formula & system & method & remark & log10(reaction probability per collision from the gas) at 300 °C, site blocking by the layer ignored \\
\hline
loss of one H atom from adsorbed CH3CH2OH to the Ru(0001) surface, leaving CH2CH2OH* and H*, at a CO precoverage of 9.8 per nm² & supercell area of 1.02 nm² & harmonic transition-state theory on RPBE//rev-vdW-DF2 & any barrier to entering the layer is left out & -21.0 \\